First-principles data

According to PBEsol+SOC + Boltzmann transport, P21/m AuAl(010) with one adsorbed N atom per cell (160 Å² surface cell, cell with β = 92°) (remark: the same calculation in r2SCAN missed its lab check on pure metals; includes a change of the whole surface's reconstruction; a wider cell would probably scatter more) has a non-specularity 1 − p of electron scattering (0 if specular) of 0.487, an excess resistivity × film thickness per surface, thick-film limit, mean over current directions of 10.21 μΩ cm nm, a thickness-normalized surface resistivity contribution, Δρ·t per surface, thick film, [100] current direction of 11.67 μΩ cm nm, an added resistivity times thickness per surface of a thick film (current perpendicular to [100]) of 8.77 μΩ cm nm, a σ<sub>diff</sub> per defect of 42.3 Å² and a rise in ρd above the clean-surface value, normalised to one defect per nm² of 8.86 μΩ cm nm. According to scalar-relativistic r²SCAN, the chromium–rhenium neutral-atom pair in isolation (lowest state found, referenced to the free atoms) (remark: not checked against measurements) has an interaction energy at a separation of 0.7 Å of 674.6 eV, an interaction energy at a separation of 0.8 Å of 376.0 eV and an interaction energy at a separation of 0.9 Å of 214.4 eV. At the DD-PBE0 on HSE06 geometries level, Fe on Si's site in 4H-SiC [P63mc] (4H polytype, charge -2, spin 2, on the hexagonal site of Si, about Cs symmetry) (remark: sensitive to the k-mesh) shows a spin population summed over all C atoms of 0.39 electrons, a spin population summed over all Fe atoms of 3.36 electrons and a spin population summed over all Si atoms of 0.25 electrons. According to rev-vdW-DF2, the O in-diffusion saddle point for the mixed Al–Sc termination of Al<sub>3</sub>Sc(111) (O areal density 1.1 nm⁻², path endpoints: lowest-energy subsurface sites ≤ 2.15 Å and 2.15–4.3 Å deep) has a frozen-host vibration frequency of the oxygen atom for the softer of its two modes transverse to the path of 382 cm^-1 and a higher frequency of the two O modes orthogonal to the reaction coordinate in a rigid host of 582 cm^-1. According to a collision-limit estimate on CCSD(T)//PBE0-D3(BJ), the gas-phase reaction InMe3(thf) → InMe3 + THF (thf: tetrahydrofuran) (remark: not checked against measurements) has an upper-bound log10 k(p→∞) at 200 °C, with k in s⁻¹ of 11.5 and an upper-bound log10 k(p→∞) at 300 °C, with k in s⁻¹ of 12.6. At the r²SCAN molecular dynamics level, one impact of a neutral 25 eV He atom on bare W(100) (incident along the normal, on a line that passes 1.29 Å from W at the top and 1.64 Å from W at the top, slab at 0 K, depths below the host's highest atom, negative above it) (remark: one trajectory, not a mean) shows a distance from the impinging particle to its closest neighbor after 0.4 fs of simulation time of 3.52 Å, a distance from the impinging particle to its closest neighbor after 2.3 fs of simulation time of 2.92 Å, a distance from the impinging particle to its closest neighbor after 4.1 fs of simulation time of 2.36 Å, a distance from the impinging particle to its closest neighbor after 6 fs of simulation time of 1.85 Å, a distance from the impinging particle to its closest neighbor after 8 fs of simulation time of 1.46 Å and a distance from the impinging particle to its closest neighbor after 10.2 fs of simulation time of 1.39 Å. At the r²SCAN ΔSCF on r²SCAN+rVV10 geometries level, a Cl atom (in Cl2H2HfN; bonded to Hf; one of 2 alike) of the adsorbed product of the step O-HfCl3* + NH3 → O-HfCl2(NH2)* + HCl (earlier: HfCl4 binds at O-H and loses Cl as HCl) on α-cristobalite SiO<sub>2</sub>(101) slab with single (Q3) silanols at a coverage of 4.9 nm⁻² (0.61 nm⁻² coverage) (remark: its lab check passed, but had no case like this; the product may have lower forms) shows an E<sub>B</sub>(Cl 2p3/2) (adsorbate-free surface E<sub>vac</sub> = 0, calibrated to one experimental line) of 204.77 eV. At the HSE06 on r²SCAN geometries level, a Zn atom (neighbours O at 2.01, 2.02, 2.02 and 2.11 Å; H at 1.80 Å; nearest metal Zn at 2.77 Å; 1.8 Å from the defect) at interstitial H (charge 0; as H on metal; nearest metals Zn at 1.8 Å, Zn at 1.8 Å, Zn at 2.4 Å, Zn at 3.0 Å and Zn at 3.1 Å) in amorphous In-Zn oxide (In:Zn = 1:3) (remark: a learned potential made the glass; the structure isn't a minimum in HSE06; the isotropic part lacks core polarization; this form is never the stable one in HSE06) shows a zinc-67 isotropic hyperfine constant of -16.5 MHz, a smallest-magnitude principal value of the ⁶⁷Zn hyperfine tensor of -2.3 MHz, an intermediate-magnitude principal value of the ⁶⁷Zn hyperfine tensor of -19.9 MHz and a principal value of A(⁶⁷Zn) with the largest magnitude of -27.3 MHz. According to optB88-vdW//rev-vdW-DF2, the reaction hfac* + O* → CF3C(O)CC(CF3)O* + OH* on Ir(111) (hfac: hexafluoroacetylacetonate) (remark: not checked against measurements) has a reaction energy with each species adsorbed separately of 0.16 eV. At the PBE0-D3(BJ) level, the gas-phase reaction MoI3 + NH3 → MoI2(NH2) + HI shows an absolute value of the TS imaginary frequency of 394 cm^-1, an internuclear distance of the partially broken N-H bond in the activated complex of 1.728 Å, an internuclear distance of the partially broken Mo-I bond in the activated complex of 3.247 Å, a d<sub>TS</sub>(I-H), forming bond of 1.705 Å and a d<sub>TS</sub>(Mo-N), forming bond of 1.970 Å. According to PBEsol ΔSCF on r²SCAN+rVV10 geometries, an O atom (bonded to C, and to Al of the surface) of intact adsorbed acetic acid on amorphous Al2O3 with 7.2 F per nm² (coverage 0.90 per nm²) (remark: its lab check passed, but had no case like this; one small patch, and a learned potential made the glass; the surface is metastable, as it has a lower form) has an E<sub>B</sub>(O 1s) (adsorbate-free surface E<sub>vac</sub> = 0, calibrated to one experimental line) of 540.05 eV and an oxygen 1s core-electron binding energy shift (ΔCEBE) from the same level in the substrate of 2.31 eV. According to r²SCAN with HSE06 band edges, a sodium-for-zirconium substitution in orthorhombic zirconium dioxide (ZrO<sub>2</sub>) [Pca2<sub>1</sub>] has a ZPL position for electron capture by a center of charge -1 of 3.96 eV, a reorganisation energy λ for electron capture by a centre of charge -1 of 3.73 eV, a mean phonon energy of the q → q − 1 electron-capture transition with q = -1 of 48 meV, a lower limit on the Huang–Rhys factor for electron capture by a center of charge -1 of 78.2 and a classical NMP barrier (e⁻ capture, initial charge state -1) of 0.00 eV. According to scalar-relativistic Hartree-Fock, a neutral Rb atom interacting with a second neutral Rb atom in vacuum (lowest state found, referenced to the free atoms) (remark: not checked against measurements) has an interaction energy at a separation of 2.2 Å of 5.597 eV, an interaction energy at a separation of 2.4 Å of 3.400 eV, an interaction energy at a separation of 2.6 Å of 2.165 eV, an interaction energy at a separation of 2.8 Å of 1.455 eV, an interaction energy at a separation of 3 Å of 1.016 eV and an interaction energy at a separation of 3.25 Å of 0.662 eV. At the rev-vdW-DF2//r²SCAN+rVV10 level, the reaction MeSO3H → CH3SO3* + H* (MeSO3H = methanesulfonic acid) on amorphous Si<sub>3</sub>N<sub>4</sub> surface with 4.3 NH<sub>2</sub> nm⁻² and 4.3 NH nm⁻² (slab cell with a surface area of 1.16 nm²) (remark: not checked against measurements; its edge-sharing tetrahedra may be unusually reactive; one patch of a glass that a learned potential made; the slab has a lower form) shows a reaction energy to the adsorbed products, relative to the separated reactants of -1.77 eV. At the harmonic transition-state theory on optB88-vdW//rev-vdW-DF2 level, the reaction BH* → B* + H* on Ni(111) (remark: the same calculation in rev-vdW-DF2 missed its lab check on barriers) shows a log10(k<sub>1</sub>/s⁻¹), forward step, T = 200 °C of 5.0, a log10(k<sub>1</sub>/s⁻¹), forward step, T = 300 °C of 6.5, a log10(k<sub>1</sub>/s⁻¹), forward step, T = 400 °C of 7.6 and a log10 k<sub>b</sub> (s⁻¹ per site, unit coverages) at 300 °C of 10.3. According to r²SCAN+rVV10, a free-standing (111) slab of cubic (Fm-3m) HfO<sub>2</sub> with 5 cation layers (at +1.5% biaxial strain, bare, held to its symmetry) (remark: not checked against measurements) has a bulk energy change from the unstrained monoclinic (P21/c) phase to the parent crystal at the slab's strain of 217.9 meV per cation.